{"compound": "BaZn(BO3)F", "space_group": "P-6", "system": "Fe on Zn's site", "method": "DD-RSH-CAM", "(+1/0) charge transition level above the VBM [eV]": 4.54, "donor ionization energy (+1/0) [eV]": 3.21}
{"compound": "SrSnV₂O₈", "space_group": "C2/c", "system": "N_O defect, frac. coords [0.23, 0.23, 0.21], Wyckoff symbol 8f", "method": "r2SCAN with HSE06 band edges", "remark": "further charges may be stable", "unpaired-spin count for q = +3": 0.00, "unpaired-spin count for q = +2": 1, "unpaired-spin count for q = 0": 1, "unpaired-spin count for q = -1": 0.00}